HfTiVSe₆ (Cm, no. 8), -3% axial strain in the [010] direction | HSE06+D3(BJ) | calculated bandgap energy 0.00 eV
NiAl₂ (Fm3̄m, no. 225) | LDA (VWN) | density of states N(E) averaged over approximately EF ± 0.2 eV 0.430 states/eV per atom | mean Fermi velocity ⟨vF⟩ 8.974 10⁵ m/s